DFT results

formula & symmetry & functional & net magnetic moment μ [Bohr magnetons per atom] \\
\hline
CrMo7Br16Cl8 & Cm & r2SCAN+U+rVV10 & 0.00 \\
cubic RuO4 & - & r2SCAN+rVV10 & 0.00 \\
Mo2B (molybdenum boride) & Cmcm & r²SCAN & 0.00 \\
LiAgI2 (lithium silver iodide) & P3m1 & r2SCAN+rVV10 & 0.00 \\